First-principles data

Formula  Space group  System  Method  Remark  Result
rhombohedral BaTiO3  R3m, rhombohedral  point defect Ge_Ti  r²SCAN  this charge state isn't settled  distance from the Ge atom to its nearest neighbour, O (charge -2) 2.10 Å; displacement of the Ge atom from the lattice site (charge -2) 0.14 Å
wurtzite BeO  P63mc  Ge on Be's site  HSE06  -  distance from the Ge atom to its nearest neighbour, O (charge -2) 2.04 Å; displacement of the Ge atom from the lattice site (charge -2) 0.33 Å; distance from the Ge atom to its nearest neighbour, O (charge -4) 1.97 Å; displacement of the Ge atom from the lattice site (charge -4) 0.44 Å
B-Ta2O5  C2/c, monoclinic  point defect Ge_Ta  r²SCAN  -  distance from the Ge atom to its nearest neighbour, O (charge +1) 1.79 Å; displacement of the Ge atom from the lattice site (charge +1) 0.20 Å; distance from the Ge atom to its nearest neighbour, O (charge 0) 1.85 Å; displacement of the Ge atom from the lattice site (charge 0) 0.16 Å; distance from the Ge atom to its nearest neighbour, O (charge -1) 1.83 Å; displacement of the Ge atom from the lattice site (charge -1) 0.12 Å
ceria (CeO2)  Fm-3m  Ge on Ce's site  HSE06  this charge state isn't settled  distance from the Ge atom to its nearest neighbour, O (charge 0) 1.81 Å; displacement of the Ge atom from the lattice site (charge 0) 0.00 Å; distance from the Ge atom to its nearest neighbour, O (charge -2) 2.14 Å; displacement of the Ge atom from the lattice site (charge -2) 0.42 Å